First-principles data

Within rev-vdW-DF2, Mo(CO)6 adsorbed on Mo(110) precovered with 11.4 H per nm² (1.75 nm² cell) is found to have a minimum Mo(ads)-Mo(surf) bond distance of 2.71 angstrom, a smallest bond length between C of the adsorbate and Mo of the surface of 2.02 angstrom, a smallest bond length between O of the adsorbate and Mo of the surface of 2.13 angstrom, a maximum Mo–C bond distance in the adsorbate of 2.44 angstrom and a maximum C–O bond distance in the adsorbate of 1.36 angstrom.